First-principles data

wurtzite GaN (P63mc), interstitial Au, charge 0, spin 1/2, about C1 symmetry, nucleus: N with 4 Ga at 1.93 to 1.98 Å, 3.08 Å from the atom with the most spin
functional: DD-PBE0 on HSE06 geometries
remark: the sign means little, as η is near 1
quadrupolar coupling constant CQ for nitrogen-14: -0.45 MHz